[r²SCAN] Sr3MgV2O9 [P-3m1]: r2SCAN Eg w/o SOC = 1.54 eV
[r²SCAN] La(CN2)F [P21/m]: r2SCAN Eg w/o SOC = 3.38 eV
[r²SCAN] Li2Ca2Si2O7 [P6122]: r2SCAN Eg w/o SOC = 5.52 eV
[r²SCAN] NaNbOCl4 [C2]: r2SCAN Eg w/o SOC = 2.70 eV
[r²SCAN] Ca2PbSnTe4 [I4/mmm]: r2SCAN Eg w/o SOC = 0.61 eV
[r²SCAN] LiBeGaCl4 [P21/m]: r2SCAN Eg w/o SOC = 4.24 eV
[r²SCAN] LiAgAl2Se4 [I-4]: r2SCAN Eg w/o SOC = 2.61 eV
[r²SCAN] ScCl3·6H2O [P21/c]: r2SCAN Eg w/o SOC = 4.98 eV
[r²SCAN] MoO2(TeO3) [P21/c]: r2SCAN Eg w/o SOC = 3.02 eV
[r²SCAN] Cs2Zn3SiP4 [C222]: r2SCAN Eg w/o SOC = 0.75 eV
[r²SCAN] C14H12N2O [P-1]: r2SCAN Eg w/o SOC = 3.07 eV
[r²SCAN] KCdAsCl6 [P312]: r2SCAN Eg w/o SOC = 3.75 eV